Computed values

PET-OMAD-S (machine-learned potential) predicts that Cd4BeSe2Te3 (Imm2) has a bulk modulus B of 47 GPa.
SevenNet-l3i5 (machine-learned potential) gives HgBiO2 (P63/mmc) a bulk modulus B of 79 GPa.
rigid-ion Morse (force field) predicts that cobalt zinc oxide (CoZnO<sub>2</sub>) (Cm, No. 8) has a bulk modulus B of 133 GPa.
PET-MAD-S 1.6 (machine-learned potential) predicts that CaAl<sub>2</sub> intermetallic (P6/mmm, No. 191) (initial space group P6/mmm) has a bulk modulus B of 47 GPa. When CaAl2 (Fd-3m) is measured, the bulk modulus is 47 GPa.